| Formula | Space group | Method | Result |
|---|---|---|---|
| Cr3CsSe3 | P63/m | r2SCAN meta-GGA | mean Bader atomic volume of cesium 38.7 Å^3; mean Bader atomic volume of chromium 13.5 Å^3; mean Bader atomic volume of selenium 34.6 Å^3 |
| SnPtSc2 | P21/m | r2SCAN meta-GGA | mean Bader atomic volume of scandium 11.6 Å^3; mean Bader atomic volume of platinum 29.9 Å^3; mean Bader atomic volume of tin 30.0 Å^3 |
| Zr11Co4Zn9 | Cmmm | r2SCAN meta-GGA | mean Bader atomic volume of zirconium 15.9 Å^3; mean Bader atomic volume of cobalt 17.2 Å^3; mean Bader atomic volume of zinc 19.2 Å^3 |
| BaAgAl2 | Cmcm | r2SCAN meta-GGA | mean Bader atomic volume of barium 30.2 Å^3; mean Bader atomic volume of silver 31.1 Å^3; mean Bader atomic volume of aluminum 21.6 Å^3 |